Q: What does LDA give for AgBr6MnSnTl (R3)?
A: The maximum spin magnetic moment on a single atom is 4.144 Bohr magnetons.